Calculated properties

| Crystal | Symmetry | Case | Method | Remark | Result |
|---|---|---|---|---|---|
| interstitial Mg in amorphous BN with sp²-hybridized bonding | - | E_F − E_VBM = E_g/2 | DFT (r2SCAN) | not checked against measurements; the glass is a bond-switching model; no lower charge was tried | most stable charge state 0.00 e |
| a-InGaZnO (In:Ga:Zn = 2:1:1) | - | Ga atom (bonded to 5 O at 1.84 to 2.27 Å), quenched sample no. 3, free of defects | r²SCAN with semicore states | such values missed their lab check; a learned potential made the glass | quadrupole coupling C_Q of ⁷¹Ga 13.1 MHz |
| self-trapped holes (a peroxide at charge +2) in amorphous InGaZnO4 (cooled at 3 K/ps) | - | on atoms within a few Å of an O site at the top of the valence band, originally bonded to Ga at 1.86 Å, Zn at 1.88 Å, In at 2.10 Å, Zn at 2.15 Å, Fermi level at the conduction band minimum, against the perfect film | DFT (r2SCAN) | a learned potential made the glass; not checked against measurements, and a related check on crystals missed; a single hole may be bound too weakly; one site in one model; the holes would rather be in the valence band | formation energy (charge +1) 1.50 eV |
| BN | F-43m | C_B center, N_defect = 1e20 cm^-3, charge state +1, free-carrier scattering omitted | r²SCAN + T-matrix and Boltzmann transport | this method missed its lab check on dopants that give free carriers | lattice thermal conductivity at 300 K (with only the defect's mass change) 811 W/(m K) |
| WSi2 | I4/mmm | Ag_W center, element-rich limits at μ_i = μ_i(pure element) or where a vacancy formation energy reaches zero, other compounds neglected | PBEsol on r²SCAN geometries | not checked against measurements; may not be converged with the cell's size | solution energy (W-rich, Ag from bulk Ag) 3.78 eV; solution energy (Si-rich, Ag from bulk Ag) 2.44 eV |
| intermediate in the aqueous oxidation of the Ga-As bond of Ga(OH)2(H2O)-AsH2 (a cluster model of GaAs) by H2O2 | - | 1 further explicit water, etchant at 1 mol/L, multistep oxidation; at this point: with the bond whole and no new group other than water on the metal after the oxidant has split | B3LYP-D4/C-PCM | - | Ga-As distance (bond to the leaving group) 2.529 Å |
| BaF2(110) surface | Fm-3m | cubic fluorite, top and bottom both Ba+F terminated, layer spacing 2.19 Å at the cleavage plane, slab thickness 15.3 Å, 1×1 cell, relaxed, Ba site at depth 2.06 Å relative to the top atom | DFT (r2SCAN) | - | outward displacement from the bulk site 0.07 Å; lateral displacement from the bulk site 0.00 Å; Bader charge 1.72 e; shortest Ba-F distance 2.64 Å |
| AlOF (amorphous) | - | reaction Al* + 3 F* + 3 H(Me2amd)(g) → Al vacancy + Al(Me2amd)3(g) + 3 HF(g) (Me2amd = N,N'-dimethylacetamidinate) at a top Al atom (originally bonded to 4 F and 2 O), reconstructed surface, 1.39 nm² cell | RPBE//r²SCAN+rVV10 | r2SCAN+rVV10 missed its lab check on which materials etch; one site of one small amorphous model | overall reaction energy per atom removed 4.59 eV |
| elementary step NiCl2* + H* ⟶ NiCl* + HCl* on Ni-terminated δ-phase Ni2Si(100) (axes b < a < c) | - | - | r²SCAN+rVV10//rev-vdW-DF2 | the same calculation in rev-vdW-DF2 missed its lab check; the saddle has no imaginary mode on a rigid slab | activation barrier from the separately adsorbed reactants 1.25 eV |
| methyl-terminated amorphous SiO2 with residual OH (2.8 Si-CH3 and 1.4 OH per nm²), a model of SiOCH | - | reaction [C4H9O3P]H* + MoO2Cl2 → [C4H9O3P]MoO2Cl* + HCl at a full inhibitor layer of butylphosphonic acid (bound by BuPO3H2 + OH* → PC4H10O3* + H2O; 0.7 per nm²), 1.45 nm² surface unit cell | ωB97M-V//r²SCAN+rVV10 | not checked against measurements; from a constrained structure, not a true saddle; one patch of a glass that a learned potential made; the constraint may raise the top; the slab may have a lower form | transition-state energy (relative to the separated reactants) -0.28 eV; activation barrier (from the adsorbed state) 0.65 eV |
| gaseous CBr3 | - | name: tribromomethyl radical | PBE0-D3(BJ)//ωB97X-D3(BJ) | not checked against measurements | vertical ionization energy 8.14 eV; vertical electron affinity 0.95 eV; adiabatic electron affinity 2.16 eV; anion vertical detachment energy 3.17 eV |
| layered hexagonal AlN alloyed with Sc (8.33% of the cation sublattice), flat layers imposed | - | epitaxially strained to the (0001) plane of the wurtzite phase at -3% biaxial strain, single Al44Sc4N48 SQS | r²SCAN+rVV10 | not checked against measurements | energy relative to the wurtzite film 645.1 meV per formula unit |
| isolated slab with 3 metal-atom layers built from bulk P42/nmc HfO2 in the (001) orientation | - | hkl relative to a 3.6 Å × 3.6 Å × 5.2 Å cell, unpassivated, symmetry enforced | PBEsol on r²SCAN+rVV10 geometries | not checked against measurements; keeps its phase only while its symmetry is held | surface energy (mean of both faces) 1.40 J/m2; energy relative to the bulk monoclinic (P21/c) phase 873.9 meV per cation; magnitude of the difference between its faces' vacuum levels 0.00 eV |
| AlB2-type ScB2 | - | - | RPBE | not checked against measurements | squared Drude plasma energy (along a) 31.1 eV²; squared Drude plasma energy (along c) 27.4 eV² |
| amorphous TiO2 with 4.1 OH/nm² | - | reaction O-H* + Ru(EtCp)2 → O-Ru(EtCp)* + EtCpH (Ru(EtCp)2 = bis(ethylcyclopentadienyl)ruthenium) at a full inhibitor layer of trimethoxy(propyl)silane (bound by Si(nPr)(OMe)3 + H* → SiC5H13O2* + CH4O; 2.0 per nm²), less one molecule per cell,, cell footprint 1.46 nm², gas pressure set to 10 Pa | transition-state theory on HSE06-D3(BJ)//r²SCAN+rVV10 | not checked against measurements; one patch of a glass that a learned potential made; the product can fall back, so it assumes a further step that takes 1 s; with estimated vibrations | log10 of the net rate per site in s⁻¹, ignoring competing reactions (150 °C) -15.9; log10 of the net rate per site in s⁻¹, ignoring competing reactions (250 °C) -12.8; log10 of the net rate per site in s⁻¹, ignoring competing reactions (350 °C) -10.2 |
| interstitial hydrogen near the SiO2-on-Si0.75Ge0.25(110) interface, Si0.75Ge0.25 strained to Si | - | d = 0.6 Å from interface 2 into Si0.75Ge0.25, q = +1: 2 Si neighbours, q = -1: 1 Si neighbours | hybrid DFT (HSE06) | one site in one model; this method missed its lab check | isotropic Si-29 hyperfine coupling of the atom with the most spin (charge state 0) -247.2 MHz |
| ZrO2 | P42/nmc | Pd_Zr center | r²SCAN with HSE06 band edges | less sure for a partly filled d or f shell; the host's gap may be too narrow | transition level above valence band (-2/-3) 3.90 eV; transition level below conduction band (-2/-3) 1.81 eV; transition level above valence band (-3/-4) 4.25 eV; transition level below conduction band (-3/-4) 1.46 eV |
| the aqueous oxidation of the Si-Si bond of SiH3-SiH3 (a cluster model of silicon) by HO2⁻ | - | 3 further explicit waters, etchant at 1 mol/L, multistep oxidation | DLPNO-CCSD(T)/CBS//B3LYP-D4 plus ωB97M-V/SMD solvation | this method missed its lab check; the change with temperature is unreliable | log10 of the Eyring rate per bond in s⁻¹ (80 °C, 1 mol/L of etchant) 5.2 |
| a-InGaZnO (In:Ga:Zn = 3:1:2) | - | O atom (bonded to 2 In and 2 Zn; 3.05 Å from the defect) at interstitial H (charge -1; as a hydroxyl; nearest metals Ga at 2.5 Å, In at 2.8 Å, Zn at 2.8 Å, Zn at 3.2 Å and Ga at 3.3 Å) | DFT (r2SCAN) | such values missed their lab check; a learned potential made the glass; it may ionize in a larger cell; metals trap two of the electrons, and in HSE06 such forms are almost never as stable as charge +1 | quadrupole coupling C_Q of ¹⁷O -2.16 MHz; field-gradient asymmetry η 0.22 |
| CaHg3 | P63/mmc | r2SCAN-relaxed structure | r²SCAN + Boltzmann transport with a constant relaxation time | this method missed its lab check on Hall coefficients for a constant mean free path; a component's sign depends on the scattering that is assumed | ordinary weak-field Hall coefficient at 295 K (negative if electron-like) (field along a) -1.44 ×10⁻¹⁰ m³/C; ordinary weak-field Hall coefficient at 295 K (negative if electron-like) (field along c) -0.069 ×10⁻¹⁰ m³/C; ordinary weak-field Hall coefficient at 295 K (negative if electron-like) (averaged over directions) -0.985 ×10⁻¹⁰ m³/C |
| a-InGaZnO (In:Ga:Zn = 1:1:4) | - | O atom (bonded to 1 In and 3 Zn; 3.70 Å from the defect) at an O vacancy (charge +2; the missing O was bonded to 1 In and 3 Zn; nearest metals In at 1.6 Å, Zn at 2.5 Å, Zn at 2.5 Å, Zn at 2.7 Å and Ga at 3.0 Å) | DFT (r2SCAN) | not checked against measurements; a learned potential made the glass; without the cell's charged background, about 0.2 eV higher per unit of positive charge; with the core hole its sign may differ | initial-state O 1s binding-energy shift (relative to its element's mean in the defect-free film) -0.30 eV; initial-state O 1s binding-energy shift (relative to the same atom without the defect) 0.09 eV |
| Si | - | Al_Si-Fe_i, charge-state-specific ground-state geometry | DD-r²SCAN | - | relaxation volume (charge +1, Fermi level at the valence band top) 10.1 Å³; relaxation volume (charge +1, Fermi level at the conduction band bottom) 7.4 Å³; slope of the formation energy with tensile biaxial strain in the (001) plane (charge +1, Fermi level at the valence band top, minimum over orientations) -81 meV/%; slope of the formation energy with tensile biaxial strain in the (001) plane (charge +1, Fermi level at the valence band top, maximum over orientations) -76 meV/%; slope of the formation energy with tensile strain under uniaxial stress along [110] (charge +1, Fermi level at the valence band top, minimum over orientations) -55 meV/%; slope of the formation energy with tensile strain under uniaxial stress along [110] (charge +1, Fermi level at the valence band top, maximum over orientations) -16 meV/% |
| phenol adsorbed on Ir(111), with a quarter layer of O in fcc hollows (2×2) | - | coverage 0.98 per nm², intact | vdW-DF2 | a bond of the surface opens | shortest bond from adsorbate C to surface O 1.40 Å |
| aqueous conversion of [Al(C4H4O4)(H2O)5]⁺ (octahedral, singlet, ligand bound by 1 carboxyl O) to [Al(C4H5O4)(OH)(H2O)4]⁺ (octahedral, singlet, ligand bound by 1 carboxyl O, protonated at carboxyl O) | - | balanced by liquid water; ligand, in any protonation state: succinate | PBE0-D3(BJ)/SMD//B3LYP-D4 with no outer waters | not checked against measurements | standard Gibbs energy change at 25 °C 6.5 kJ/mol |
| MoI3 on a tetragonal MoSi2(110) surface terminated by both Mo and Si atoms | - | - | detailed balance with unit sticking on r²SCAN+rVV10//rev-vdW-DF2 | the same calculation in rev-vdW-DF2 missed its lab check on binding energies | log10 of the desorption rate constant in s⁻¹ (200 °C) -39.6; log10 of the desorption rate constant in s⁻¹ (300 °C) -29.4; log10 of the desorption rate constant in s⁻¹ (400 °C) -22.3 |
| decomposition of adsorbed Mo(HCl)(NH2) to adsorbed Mo(NH2) and HCl over the Mo/N-terminated (001) surface of β-Mo2N | - | - | optB88-vdW//rev-vdW-DF2 | the same calculation in rev-vdW-DF2 missed its lab check; only an estimate, as no saddle converged; further bonds break past the saddle | activation barrier from the adsorbed reactant 0.32 eV |
| 4H-SiC | - | O_C-F_i, 4H polytype, charge 0, spin 1/2, on the quasi-cubic site of C, about Cs symmetry, nucleus: C with 4 Si at 1.84 to 1.89 Å, 1.84 Å from the atom with the most spin, mean of 2 alike | PBEsol on HSE06 geometries | - | isotropic ¹³C hyperfine coupling a 20.2 MHz; axial ¹³C hyperfine coupling b (A∥ = a + 2b) 0.82 MHz; net spin on the atom (in its Voronoi cell) 0.022 electrons |
| wurtzite AlN with B on 12.5% of the cation sites and Gd on 12.5% of the cation sites | - | stress-free, one quasi-random Al36B6Gd6N48 cell | r²SCAN+rVV10 | - | mean Born effective charge of N (perpendicular to c) -2.65 e; mean Born effective charge of N (along c) -2.77 e |
| InF3 (01-12) | - | reaction In* + F* + Hhfac(g) → In(hfac)* + HF(g) at a top In atom (originally bonded to 6 F), surface unit cell of 1.17 nm² | RPBE//r²SCAN+rVV10 | not checked against measurements | reaction energy of the ligand's uptake 0.58 eV |
| aqueous scission of the germanium–oxygen bond in GeCl2(OH)-OGeH3 (a molecular model for GeO2) by HF in the presence of H3O⁺ | - | 3 more waters included explicitly, 1 mol dm⁻³ etchant with its components already associated, proceeds associatively | PBE0-D3(BJ)/SMD//B3LYP-D4 | this method missed its lab check; the change with temperature is unreliable | log10 of the Eyring rate per bond in s⁻¹ (80 °C, 1 mol/L of preassociated etchant) 4.5 |
| Mo deposition reaction MoBr4(g) + 4/3 (CH3)2NNH2(g) → Mo(s) + 4/3 CH3NCH2(g) + 2/3 N2(g) + 4 HBr(g) | - | - | CCSD(T) with measured sublimation enthalpies | - | reaction enthalpy at 298 K -0.19 eV |
| clean α-Al2O3(0001) | - | F atom (bonded to C, and to Al of the surface) of intact adsorbed CF3COOH, surface coverage 0.73 nm⁻² | r²SCAN ΔSCF on r²SCAN+rVV10 geometries | not checked against measurements; at best metastable, as a reacted form is lower; a bond of the surface opens | core-level F 1s binding-energy shift (relative to F bonded to C in gaseous CF3COOH) -1.29 eV; initial-state part of the F 1s shift (relative to F bonded to C in gaseous CF3COOH) 0.40 eV; final-state (screening) part of the F 1s shift (relative to F bonded to C in gaseous CF3COOH) -1.69 eV |